[DFT-r2SCAN] Li₂SiN₂ (space group #139): heat of formation = -0.4 eV per atom
[PET-OMat-S (machine-learned potential)] WNbSi (space group #62): heat of formation = -0.4 eV per atom